Calculations on hole-type charge carriers in Ga₂SbP in P-4m2 with HSE06 + spin-orbit coupling yield a Seebeck coefficient at 600 K (doping 1e+18 per cm³) of 452 μV/K, a Seebeck coefficient at 600 K (doping 1e+19 per cm³) of 272 μV/K and a Seebeck coefficient at 600 K (doping 1e+20 per cm³) of 144 μV/K.

Calculations on conduction electrons in AlKH₄P₄O₁₄ in P-1 with HSE06 + spin-orbit coupling yield a Seebeck coefficient at 600 K (doping 1e+18 per cm³) of -499 μV/K, a Seebeck coefficient at 600 K (doping 1e+19 per cm³) of -303 μV/K and a Seebeck coefficient at 600 K (doping 1e+20 per cm³) of -128 μV/K.

With r²SCAN + spin-orbit coupling, we obtain for conduction electrons in SnP₃O₉ in P312 a Seebeck coefficient at 600 K (doping 1e+18 per cm³) of -611 μV/K, a Seebeck coefficient at 600 K (doping 1e+19 per cm³) of -413 μV/K, a Seebeck coefficient at 600 K (doping 1e+20 per cm³) of -220 μV/K and a Seebeck coefficient at 600 K (doping 1e+21 per cm³) of -43 μV/K.

Calculations on hole-type charge carriers in PdTl₂Se₂ in Pbam with r²SCAN + spin-orbit coupling (remark: The undoped crystal's own electrons and holes change the coefficient by 10 μV/K or more up to 10²⁰ per cm³ at 300 K, up to 10²⁰ at 600 K and up to 10²¹ at 900 K, and the second set's often at heavier doping and lower temperature too. Those values, of which some even have their sign reversed, hang on the overlap, and on giving electrons and holes the same relaxation time. r2SCAN can close a real gap. HSE06 gives these bands a gap of 0.11 eV) yield a Seebeck coefficient at 600 K (doping 1e+18 per cm³) of -61 μV/K, a Seebeck coefficient at 600 K (doping 1e+19 per cm³) of -58 μV/K, a Seebeck coefficient at 600 K (doping 1e+20 per cm³) of -32 μV/K and a Seebeck coefficient at 600 K (doping 1e+21 per cm³) of 63 μV/K.